First-principles data

Q: What does DLPNO-CCSD(T)/CBS//B3LYP-D4 plus ωB97M-V/SMD solvation give for the aqueous cleavage of the Si-O bond of Si(OH)2-O in the ring Si(OH)2O(SiH2O) (a cluster model of strained SiO2) by two HF (with 3 extra waters treated explicitly, 1 mol L⁻¹ preassembled etchant, via an associative path other than the lowest path identified) (remark: this method missed its lab check)?
A: The overall free-energy barrier ΔG‡ (25 °C, largest climb from the reactants or any earlier minimum) is 48.9 kJ mol⁻¹.